SnGeSi4N8 (space group Pm), +1.2% uniaxial strain along [100] | PBE | electron effective mass 0.42 m₀
PbSrHf2O6 (space group Pmm2, #25), under +0.75% shear between [010] and [100] | PBE (remark: doubtful) | hole effective mass mh* harmonically averaged over directions 1.782 m₀
cubic Na2S | PBE | theoretical lowest direct band-gap energy E_dir 2.457 eV
Y3AlO6 (space group R3, #146) | r2SCAN (remark: doubtful: it includes the strain energy of another functional's geometry) | ΔEf -3.67 eV atom⁻¹